Crystal  Case  Method  Remark  Result
gaseous HfBr2  name: hafnium dibromide  CCSD(T)//ωB97X-D3(BJ)  not checked against measurements  ionization energy without geometry relaxation 8.00 eV; adiabatic ionization potential 7.50 eV; EA_v 1.34 eV; adiabatic electron affinity EA_ad 1.44 eV; VDE of the anion 1.54 eV
gaseous GeMeI2  name: diiodo(methyl)germanium  ωB97M-V//ωB97X-D3(BJ)  not checked against measurements  ionization energy without geometry relaxation 8.06 eV; adiabatic ionization potential 7.23 eV; adiabatic electron affinity EA_ad 3.13 eV
gaseous MgH(OiPr)  name: hydrido(isopropoxo)magnesium  ωB97M-V//ωB97X-D3(BJ)  not checked against measurements  ionization energy without geometry relaxation 9.33 eV; adiabatic ionization potential 8.81 eV; adiabatic electron affinity EA_ad 0.12 eV; VDE of the anion 0.70 eV
gaseous GaCl2(NEt2)  name: dichloro(diethylamido)gallium  PBE0-D3(BJ)//ωB97X-D3(BJ)  -  ionization energy without geometry relaxation 8.42 eV
gaseous MgClBr  name: bromochloromagnesium  ωB97M-V//ωB97X-D3(BJ)  -  ionization energy without geometry relaxation 10.90 eV
gaseous n-C4F9  name: nonafluorobutyl radical  r2SCAN-D4//ωB97X-D3(BJ)  not checked against measurements  ionization energy without geometry relaxation 9.99 eV; EA_v 0.88 eV; VDE of the anion 2.75 eV
gaseous ZrHF2  name: difluorohydridozirconium  B2GP-PLYP-D3(BJ)//ωB97X-D3(BJ)  not checked against measurements  ionization energy without geometry relaxation 8.09 eV; adiabatic ionization potential 7.74 eV; EA_v 0.77 eV; adiabatic electron affinity EA_ad 0.81 eV; VDE of the anion 0.86 eV
gaseous NbI  name: niobium monoiodide  B2GP-PLYP-D3(BJ)//ωB97X-D3(BJ)  not checked against measurements  ionization energy without geometry relaxation 6.98 eV; adiabatic ionization potential 6.93 eV